Simulation summary

GGA-PBE predicts that Nb₂CN (space group Pnnm, orthorhombic) has a volume of 11.0 Å³/atom. PET-MAD-S 1.6+D3(BJ) (machine-learned potential) gives HfSe₂ (space group C2/m, monoclinic) a volume of 25.1 Å³/atom. revPBE+D3 gives BiSbSTe2 (space group R3m) a volume of 31.1 Å³/atom. r²SCAN+D3(BJ) predicts that WSeTe (space group P6₃mc, hexagonal) has a volume of 22.8 Å³/atom. MACE-MPA-0 (machine-learned potential) predicts that InBP₂ (space group R3m, rhombohedral) has a volume of 18.3 Å³/atom. LDA predicts that Zn3CdTe4 (space group P-43m) has a volume of 28.8 Å³/atom. MACE-MPA-0 (machine-learned potential) gives B₄PN₃ (space group Pm3̄m, cubic) a volume of 7.3 Å³/atom. GGA-PBEsol gives Co₄Ag₅Sn₃ (space group P3m1, trigonal) a volume of 15.6 Å³/atom. GGA-PBE predicts that LiNiP (space group P4/nmm, tetragonal) has a volume of 13.5 Å³/atom. MACE-MPA-0 (machine-learned potential) gives Pb₂STe (space group R3̄m, rhombohedral) a volume of 31.3 Å³/atom. r²SCAN predicts that NaLi₃I₄ (space group Pm3̄m, cubic) has a volume of 29.0 Å³/atom. GGA-PBEsol gives Cd₃Hg₂Te₅ (space group I4̄m2, tetragonal) a volume of 34.6 Å³/atom.